We ran PBEsol on InGaAlAs₃ (space group #156) and found that its bulk modulus is 66 GPa.

We ran r²SCAN on a SrCuSb(112̄0) slab (space group #194) (6.7 Å thin film) (remark: doubtful: it includes the strain energy of another functional's geometry) and found that its surface energy is 0.9 J/m².

We ran r²SCAN on an α-Sr₂CrO₄(001) slab (6.3 Å thin film) and found that its net magnetic moment is 0.3 μB per atom.

When As at the P position (As_P) (next to 3 Al and 1 P) in GaAlP₂ (space group #160) (1 of 14 replaced) is calculated with r²SCAN, the lattice constant a is 3.863 Å, the lattice constant c is 19.41 Å, the mean distance from the doped site to its 4 nearest neighbours is 2.418 Å and the change in volume per atom is 0.859 %.